According to r2SCAN-D4//ωB97X-D3(BJ), the gas-phase dissociation AlEt2Cl → AlEtCl + C2H5 (remark: not checked against measurements) has a BDE at 0 K of 2.95 eV.

At the ωB97M-V//ωB97X-D3(BJ) level, the gas-phase dissociation MoCpMe(CO) → MoMe(CO) + Cp (remark: not checked against measurements; a ground state's spin is unsure) shows a BDE at 0 K of 3.89 eV.

According to ωB97M-V//ωB97X-D3(BJ), the gas-phase dissociation Cu(OH)(Me-amd) → Cu(OH) + Me-amd (Me-amd: N,N'-dimethylacetamidinato) (remark: not checked against measurements) has a BDE at 0 K of 2.66 eV.

According to CCSD(T)//ωB97X-D3(BJ), the reaction ZrCl(OH)2(g) → Zr(OH)2(g) + Cl(g) (remark: not checked against measurements; a ground state's spin is unsure) has a BDE at 0 K of 5.48 eV.

At the CCSD(T)//ωB97X-D3(BJ) level, the reaction RuI2(CO)(g) → RuI(CO)(g) + I(g) (remark: not checked against measurements; a ground state's spin is unsure) shows a BDE at 0 K of 2.38 eV.

According to ωB97M-V//ωB97X-D3(BJ), the gas-phase dissociation GaEt2Cl → GaEt2 + Cl (remark: not checked against measurements) has a BDE at 0 K of 4.73 eV.

According to ωB97M-V//ωB97X-D3(BJ), the gas-phase dissociation SiMe3(Me-amd) → SiMe2(Me-amd) + CH3 (Me-amd: N,N'-dimethylacetamidinato) (remark: not checked against measurements) has a BDE at 0 K of 3.60 eV.

According to ωB97M-V//ωB97X-D3(BJ), the reaction Al(SiCl3)Cl2(g) → Al(SiCl3)Cl(g) + Cl(g) (remark: not checked against measurements) has a BDE at 0 K of 4.97 eV.

According to PBE0-D3(BJ)//ωB97X-D3(BJ), the reaction NbOBr3(g) → NbBr3(g) + O(g) (remark: not checked against measurements) has a BDE at 0 K of 7.27 eV.

At the B2GP-PLYP-D3(BJ)//ωB97X-D3(BJ) level, the gas-phase dissociation Mo(CO)4(SMe2) → Mo(CO)3(SMe2) + CO (remark: not checked against measurements) shows a BDE at 0 K of 1.72 eV.

At the CCSD(T)//ωB97X-D3(BJ) level, the gas-phase dissociation TeMe(SiH3) → TeMe + SiH3 (remark: not checked against measurements) shows a BDE at 0 K of 2.56 eV.

According to PBE0-D3(BJ)//ωB97X-D3(BJ), the gas-phase dissociation As(OMe)2 → As(OMe) + OCH3 (remark: not checked against measurements) has a BDE at 0 K of 2.88 eV.

At the PBE0-D3(BJ)//ωB97X-D3(BJ) level, the gas-phase dissociation Si(nBu)F2 → Si(nBu)F + F (remark: not checked against measurements) shows a BDE at 0 K of 5.22 eV.

At the CCSD(T)//ωB97X-D3(BJ) level, the gas-phase dissociation TiBr3 → TiBr2 + Br (remark: not checked against measurements) shows a BDE at 0 K of 3.82 eV.

At the ωB97M-V//ωB97X-D3(BJ) level, the gas-phase dissociation Al(NEt2)3 → Al(NEt2)2 + NEt2 (remark: not checked against measurements) shows a BDE at 0 K of 4.09 eV.

At the r2SCAN-D4//ωB97X-D3(BJ) level, the reaction MoF3Cl2(g) → MoF3Cl(g) + Cl(g) (remark: not checked against measurements) shows a BDE at 0 K of 2.78 eV.

At the CCSD(T)//ωB97X-D3(BJ) level, the gas-phase dissociation C2HF5 → CHF2CF2 + F (parent molecule: pentafluoroethane) (remark: not checked against measurements) shows a BDE at 0 K of 5.40 eV.

According to CCSD(T)//ωB97X-D3(BJ), the gas-phase dissociation Sb(NMe2)2 → Sb(NMe2) + NMe2 (remark: not checked against measurements; a ground state's spin is unsure) has a BDE at 0 K of 2.11 eV.

According to r2SCAN-D4//ωB97X-D3(BJ), the gas-phase dissociation AsH(NHMe)2 → As(NHMe)2 + H (remark: not checked against measurements) has a BDE at 0 K of 2.82 eV.

According to B2GP-PLYP-D3(BJ)//ωB97X-D3(BJ), the gas-phase dissociation ZnEtPh → ZnEt + Ph (remark: not checked against measurements) has a BDE at 0 K of 3.51 eV.

According to ωB97M-V//ωB97X-D3(BJ), the gas-phase dissociation SiH3(NMe2) → SiH2(NMe2) + H (remark: not checked against measurements) has a BDE at 0 K of 3.79 eV.

According to ωB97M-V//ωB97X-D3(BJ), the reaction NbF3Cl2(g) → NbF2Cl2(g) + F(g) (remark: not checked against measurements) has a BDE at 0 K of 4.77 eV.

According to B2GP-PLYP-D3(BJ)//ωB97X-D3(BJ), the dissociation of gaseous Mn(O2CH) into Mn and O2CH (remark: not checked against measurements) has a BDE at 0 K of 3.87 eV.

At the B2GP-PLYP-D3(BJ)//ωB97X-D3(BJ) level, the reaction MoO2HCl(g) → MoO2Cl(g) + H(g) (remark: not checked against measurements) shows a BDE at 0 K of 2.98 eV.